Simulation summary

molecular O$_{2}$ trapped interstitially in an amorphous In/Ga/Zn oxide, In:Ga:Zn = 2:1:1, E$_{F}$ at the conduction band minimum, O$_{2}$ gas reservoir, average for sites adjoining voids; DD-PBE0 (remark: a learned potential made the glass; not checked against measurements, and a related check on crystals missed; without dispersion); formation energy (charge 0): 1.11 eV; formation energy (charge -1): 0.16 eV; formation energy (charge -2): -0.66 eV
SiZr$_{2}$ (I4/mcm), Zr on Si's site paired with one Si vacancy; RPBE (remark: not checked against measurements); binding energy (positive if they attract) (Si vacancy and Zr on Si's site): 0.49 eV
layered hexagonal phase of GaN with an yttrium cation fraction of 4.17%, constrained to stay flat, zero stress, one Ga$_{46}$Y$_{2}$N$_{48}$ special quasirandom structure (SQS); HSE06 on r2SCAN+rVV10 geometries (remark: not checked against measurements); energy relative to the wurtzite phase: 455.3 meV per formula unit
ε1-Cu3Ge (Pmmn), with the a axis shorter than b; PBEsol + Boltzmann transport (remark: the same calculation in r2SCAN missed its lab check); phonon-limited resistivity at 295 K (along a): 6.04 μΩ cm; phonon-limited resistivity at 295 K (along b): 7.30 μΩ cm; phonon-limited resistivity at 295 K (along c): 9.27 μΩ cm; phonon-limited resistivity at 295 K (averaged over directions): 7.31 μΩ cm
dissociation of adsorbed CHNH$_{2}$ into adsorbed CHNH and H on Ru(10$\bar{1}$1); non-spin-polarized r2SCAN+rVV10//rev-vdW-DF2 in VASP (remark: the same calculation in rev-vdW-DF2 missed its lab check; these minima needn't be the lowest); forward barrier from the local minimum just before the transition state: 0.445 eV; reverse barrier from the local minimum just after the transition state: 1.458 eV
gas-phase reaction GaMe2I → GaMeI + Me; PBE0-D3(BJ); Ga-C distance to the leaving ligand in the reactant: 1.946 Å; total Wiberg-Mayer bond order to the leaving ligand: 0.89; relaxed force constant of the bond that breaks: 239 N/m; Bader charge on the leaving ligand in the reactant: -0.37 e; electronic dissociation energy to unrelaxed fragments: 345 kJ/mol
gas-phase dissociative electron attachment e⁻ + EtCOMe → CH3C(O)CH2 + CH3⁻, parent molecule: 2-butanone; ωB97M-V//ωB97X-D3(BJ) (remark: not checked against measurements); thermochemical threshold energy at 0 K: 3.53 eV
amorphous In-Ga-Zn oxide (In:Ga:Zn = 4:2:3), O atom (neighbours Zn at 1.90 Å (which has 4 O), In at 2.12 Å (5 O), In at 2.15 Å (5 O); 2.33 Å from the defect) at interstitial H (charge 0; as H on metal; nearest metals Zn at 1.7 Å, In at 2.4 Å, Zn at 3.0 Å, In at 3.2 Å and Zn at 3.2 Å); DFT-r2SCAN (remark: a learned potential made the glass; the structure isn't a minimum in HSE06; this form is never the stable one in HSE06); isotropic ¹⁷O hyperfine coupling: -52.0 MHz; principal ¹⁷O hyperfine value (smallest in size): -26.0 MHz; principal ¹⁷O hyperfine value (middle in size): -26.0 MHz; principal ¹⁷O hyperfine value (largest in size): -103 MHz
aqueous-phase ligand exchange [Ag(H$_{2}$O)$_{5}$]⁺ + C$_{3}$H$_{3}$N$_{2}$⁻ → [Ag(C$_{3}$H$_{4}$N$_{2}$)(OH)] + 4 H$_{2}$O, ligand, in any protonation state: pyrazole; r2SCAN-D4/SMD//B3LYP-D4 with no outer waters (remark: the same calculation in ωB97M-V/SMD missed its lab check; the method's mean absolute error on like measurements is 8.8 log units; a structure keeps a stray imaginary mode); log10 of the binding constant at 25 °C: 16.9
a-TiO$_{2}$ slab with 4.1 surface OH per nm², reaction MoCl5 → MoCl4* + Cl* at a full inhibitor layer of acetylacetone (enol) (bound by Hacac + OH* → C5H7O2* + H2O; 2.0 per nm²), less one molecule per cell,, 1.46 nm² surface unit cell, gas-phase pressure of 10 Pa; transition-state theory on optB88-vdW//r2SCAN+rVV10 (remark: not checked against measurements; from a constrained structure, not a true saddle; one patch of a glass that a learned potential made; the true top may be higher; with estimated vibrations); log10 of the rate constant of the reaction from the adsorbed state in s⁻¹ (400 °C): 7.3
clean amorphous InGaZnO$_{4}$ surface, surface In atom (bonded to 4 O, and to Cl of the adsorbate; 1.2 Å below the adsorbate-free surface's top heavy atom) beside intact adsorbed ZrCl4, θ = 0.86 nm⁻²; r2SCAN+rVV10 (remark: one small patch, and a learned potential made the glass); shortest bond length In-O: 1.97 Å; longest bond length In-O: 2.33 Å; bond length In-Cl (to the adsorbate): 2.57 Å
clean Si(100)-p(2×2) surface with asymmetric dimers, surface Si atom (bonded to 3 Si, and to C of the adsorbate; 0.4 Å below the adsorbate-free surface's top heavy atom; one of 2 alike) beside intact adsorbed MgCp2, θ = 0.85 nm⁻²; r2SCAN on r2SCAN+rVV10 geometries (remark: partly dissociated, with a bond stretched by over 18%); Bader charge of Si (ground state): 0.20 e; Bader charge of Si (with the core hole, counting its charge): -0.83 e
a-InGaO (In:Ga = 1:1), In atom (bonded to 6 O; 3.71 Å from the defect) at an O vacancy holding two H (charge +2; as one H on metal and a hydroxyl; the missing O was bonded to 2 In and 1 Ga; nearest metals Ga at 1.9 Å, In at 2.3 Å, In at 2.3 Å, Ga at 3.6 Å and In at 3.7 Å); DFT-r2SCAN (remark: not checked against measurements; a learned potential made the glass; without the cell's charged background, about 0.2 eV higher per unit of positive charge; with the core hole its sign may differ); initial-state In 1s binding-energy shift (relative to its element's mean in the defect-free film): -0.06 eV; initial-state In 1s binding-energy shift (relative to the same atom without the defect): 0.03 eV
CTa (Fm$\bar{3}$m), zinc diffusion via vacancies, C-site substitutional–vacancy pair, vacancy also on the C site; DFT-r2SCAN (remark: not checked against measurements; activation energies built on it missed their lab check); migration barrier (in all three dimensions): 3.05 eV; top of the highest hop in which the guest moves (above the lowest guest-vacancy pair): 3.05 eV
ZrCl$_{4}$ on TiN(111) with the next N layer replaced by a full layer of O, coverage 1.08 per nm², reacted: split into ZrCl3 (on O) and Cl (on Ti), 1 Zr-Cl bond opened; r2SCAN+rVV10 (remark: not checked against measurements; an idealized termination; other products may be lower); reactive adsorption energy from the gas (negative if exothermic): -1.63 eV
MoOI$_{2}$* on Mo(110); r2SCAN+rVV10//rev-vdW-DF2 (remark: the same calculation in rev-vdW-DF2 missed its lab check on binding energies; some starts fell apart, so it may be short-lived); harmonic free energy of adsorption at 10 Pa (200 °C): -5.00 eV; harmonic free energy of adsorption at 10 Pa (300 °C): -4.69 eV; harmonic free energy of adsorption at 10 Pa (400 °C): -4.38 eV